Computed values

With DFT-r2SCAN, we obtain for Ca₃Ga₂Ge₄O₁₄ (C2) a ⟨V_Bader⟩(Ca) of 12.3 Å3, a ⟨V_Bader⟩(Ga) of 7.7 Å3, a ⟨V_Bader⟩(Ge) of 7.4 Å3 and a ⟨V_Bader⟩(O) of 14.2 Å3.
With DFT-r2SCAN, we obtain for intermetallic SrAg₃Zn (P6₃/mmc) a ⟨V_Bader⟩(Sr) of 19.2 Å3, a ⟨V_Bader⟩(Ag) of 25.2 Å3 and a ⟨V_Bader⟩(Zn) of 15.3 Å3.
With DFT-r2SCAN, we obtain for 3R-AgInO₂ a ⟨V_Bader⟩(Ag) of 21.3 Å3, a ⟨V_Bader⟩(In) of 11.7 Å3 and a ⟨V_Bader⟩(O) of 13.0 Å3.
Calculations on Co₃O₂F₄ (C2/m) with r2SCAN+U yield a ⟨V_Bader⟩(Co) of 8.3 Å3, a ⟨V_Bader⟩(O) of 12.6 Å3 and a ⟨V_Bader⟩(F) of 11.9 Å3.
Calculations on C₁₄H₂₆CuO₂₀S₂ (P-1) with r2SCAN+rVV10 yield a ⟨V_Bader⟩(Cu) of 9.5 Å3, a ⟨V_Bader⟩(H) of 2.7 Å3, a ⟨V_Bader⟩(C) of 9.1 Å3, a ⟨V_Bader⟩(O) of 17.3 Å3 and a ⟨V_Bader⟩(S) of 5.2 Å3.
With r2SCAN+U, we obtain for SrPu(PO₄)₂ (C2/m) a ⟨V_Bader⟩(Sr) of 17.7 Å3, a ⟨V_Bader⟩(Pu) of 16.4 Å3, a ⟨V_Bader⟩(P) of 2.8 Å3 and a ⟨V_Bader⟩(O) of 16.2 Å3.
With r2SCAN+rVV10, we obtain for Y3Zr3RuBi2 (P-62m) a ⟨V_Bader⟩(Y) of 17.8 Å3, a ⟨V_Bader⟩(Zr) of 21.1 Å3, a ⟨V_Bader⟩(Ru) of 33.4 Å3 and a ⟨V_Bader⟩(Bi) of 39.2 Å3.
With DFT-r2SCAN, we obtain for Sn₂GeF₆ (P-1) a ⟨V_Bader⟩(Sn) of 24.0 Å3, a ⟨V_Bader⟩(Ge) of 19.5 Å3 and a ⟨V_Bader⟩(F) of 15.3 Å3.
With DFT-r2SCAN, we obtain for calcium scandium selenide (CaSc₃Se₄) (P4/mmm) a ⟨V_Bader⟩(Ca) of 12.5 Å3, a ⟨V_Bader⟩(Sc) of 12.0 Å3 and a ⟨V_Bader⟩(Se) of 31.1 Å3.
Calculations on CuSbOS (Pbcm) with DFT-r2SCAN yield a ⟨V_Bader⟩(Cu) of 13.8 Å3, a ⟨V_Bader⟩(Sb) of 19.1 Å3, a ⟨V_Bader⟩(O) of 13.3 Å3 and a ⟨V_Bader⟩(S) of 23.0 Å3.
Calculations on La4PSeS2 (P2/m) with r2SCAN+rVV10 yield a ⟨V_Bader⟩(La) of 22.7 Å3, a ⟨V_Bader⟩(P) of 31.7 Å3, a ⟨V_Bader⟩(Se) of 32.1 Å3 and a ⟨V_Bader⟩(S) of 28.8 Å3.
Calculations on C₈H₂₄O₄P₂S (P4₂/nmc) with r2SCAN+rVV10 yield a ⟨V_Bader⟩(C) of 12.7 Å3, a ⟨V_Bader⟩(H) of 5.4 Å3, a ⟨V_Bader⟩(P) of 6.2 Å3, a ⟨V_Bader⟩(O) of 17.4 Å3 and a ⟨V_Bader⟩(S) of 3.6 Å3.